Calculations on an isolated Zn adatom at the A-type step (square microfacet) of Al(111) with r²SCAN+rVV10 yield a distance to the nearest Al atom at the step's foot of 2.59 Å and an absolute value of the Hirshfeld magnetic moment at the step's foot of 0.00 μB.